Calculated properties

Crystal	Space group	System	Theory	Formation energy with Fermi level at valence band top (charge +1) [eV]	Formation energy with Fermi level at valence band top (charge 0) [eV]	Formation energy with Fermi level at valence band top (charge -1) [eV]
chalcopyrite ZnSnP2	I-42d	Sb on Sn's site, in the growth that favours it most	r2SCAN with HSE06 band edges	0.26	1.44	3.03